Simulation summary

clean amorphous HfO2 after addition of HF at 0.8 nm⁻², recoil ejection of HfF from the surface, 27.29 eV recoil of HfF as a whole along the outward surface normal, 5 Hf-O bonds to the surface, Hf 2.00 Å below the highest atom, 1.19 nm² cell, 0 K, single trajectory, departing fragment = kicked atoms plus any ligands still attached, minus any atoms that broke away | r²SCAN molecular dynamics (remark: a learned potential made the glass) | force pulling the departing fragment back (at 220.3 fs) 1.45 eV/Å | force pulling the departing fragment back (at 245.8 fs) -0.52 eV/Å | force pulling the departing fragment back (at 272.8 fs) 4.09 eV/Å
reconstructed a-Al2O3 surface with OH, further modified with 3.6 HF per nm², recoil ejection of AlF from the surface, collective outward surface-normal recoil of 24.94 eV on AlF with its co-shared ligands, 5 Al-O and 1 F-Al substrate bonds, Al 3.63 Å below the highest atom, 1.11 nm² cell, 0 K, one trajectory, ejecta = kicked atoms and ligands that came along, less those that separated | r²SCAN molecular dynamics (remark: a learned potential made the glass) | force pulling the departing fragment back (at 52.89 fs) 4.89 eV/Å | force pulling the departing fragment back (at 68.97 fs) 2.15 eV/Å | force pulling the departing fragment back (at 90.73 fs) 1.54 eV/Å | force pulling the departing fragment back (at 127.37 fs) -0.59 eV/Å